monoclinic RbKSb2S4 (C2), substitutional Sn on the Sb site (site 2 of 2), 1-in-8 replacement | DD-r2SCANH (remark: doubtful) | theoretical largest gap near E_F 1.929 eV
tetragonal Zn4O3S (I-42m), substitutional As on the S site, 1-in-4 replacement | HSE06 hybrid DFT | theoretical largest gap near E_F 0.560 eV | theoretical HOMO-LUMO energy gap ΔE_HL 0.000 eV | total spin moment per cell 1 Bohr magnetons | largest local spin magnetic moment μ_spin 0.326 Bohr magnetons